First-principles data

HSE06+D3 gives InBr2 (space group Pnna) a net magnetization of 0.0 μB per atom.
r²SCAN predicts that CoAgF₆ (space group P-1) has a net magnetization of 0.0 μB per atom.
optB88-vdW predicts that orthorhombic SnS (space group Pnma) has a net magnetization of 0.0 μB per atom.
r²SCAN gives chalcopyrite ZnSiAs2 (space group I-42d) a net magnetization of 0.0 μB per atom.
HSE gives MnN (space group R3m) a net magnetization of 0.0 μB per atom.
r2SCAN+rVV10 predicts that ordered CdTe₀.₇₅S₀.₂₅ (space group Pmn2₁) has a net magnetization of 0.0 μB per atom.
r²SCAN gives In₁₁S₁₆ (space group P-4m2) a net magnetization of 0.0 μB per atom.
r²SCAN gives ordered Mg₀.₈Hg₀.₂Se (space group R3m) a net magnetization of 0.0 μB per atom.
r²SCAN gives AuNaTe (space group P6₃/mmc) a net magnetization of 0.0 μB per atom.
r²SCAN gives BaKBP₂O₈ (space group Cc) a net magnetization of 0.0 μB per atom.
r²SCAN gives In₃MgSr₄ (space group R-3m) a net magnetization of 0.0 μB per atom.
r²SCAN gives Ti4ZnGa3 (space group Fmmm) a net magnetization of 0.0 μB per atom.
r²SCAN predicts that Al₂Ti₅C₃ MAX phase has a net magnetization of 0.0 μB per atom.
r2SCAN+rVV10 gives BeZn₃Se₄ (space group P-43m) a net magnetization of 0.0 μB per atom.
r²SCAN predicts that MoUC₂ (space group Pnma) has a net magnetization of 0.0 μB per atom.
r²SCAN gives AuIr₃ (space group R-3m) a net magnetization of 0.0 μB per atom.
r2SCAN+rVV10 predicts that Mg2CdSeS2 (space group Cmc21) has a net magnetization of 0.0 μB per atom.
GGA-PBEsol gives Ru₃Si₇ (space group Im-3m) a net magnetization of 0.0 μB per atom.
HSE predicts that AcNaS₂ (space group R-3m) has a net magnetization of 0.0 μB per atom.
r²SCAN predicts that Ba2Si5N8 (space group Pmn21) has a net magnetization of 0.0 μB per atom.
r²SCAN gives Zn₂CuSr₂P₃ (space group P6₃/mmc) a net magnetization of 0.0 μB per atom.
GGA-PBEsol gives Sc₄SbTe₃ (space group Cmmm) a net magnetization of 0.0 μB per atom.
r2SCAN+rVV10 gives Pr₂CF₂ (space group P-3m1) (remark: 4f moments left out) a net magnetization of 0.0 μB per atom.
HSE predicts that Al₄CdO₇ (space group C2/c) has a net magnetization of 0.0 μB per atom.
r2SCAN+rVV10 gives ZrCuAgTe₃ (space group C2/m) a net magnetization of 0.0 μB per atom.
r²SCAN gives AuLaCaSi₃ (space group Fmmm) a net magnetization of 0.0 μB per atom.
r2SCAN+rVV10 gives Mg3Nb6O11 (space group P-3m1) a net magnetization of 0.0 μB per atom.
r²SCAN predicts that Nb₃TiO₆ (space group R-3) has a net magnetization of 0.0 μB per atom.
r²SCAN gives Ba2Cr2Ti4O13 (space group C2/m) a net magnetization of 0.0 μB per atom.
r²SCAN predicts that Ta₂TiC₃ (space group P-3m1) has a net magnetization of 0.0 μB per atom.
r2SCAN+U predicts that CrYO₄F (space group C2/m) has a net magnetization of 0.0 μB per atom.
HSE predicts that CaNb2O6 (space group Pbcn) has a net magnetization of 0.0 μB per atom.